Computed values

[r²SCAN] (-1 1 11)/(-7 7 5) asymmetric tilt boundary of fcc copper with a 55.9° rotation around the common [110] axis (remark: a lower structure may exist): excess volume per unit area = 0.17 Å, shortest Cu-Cu contact = 2.36 Å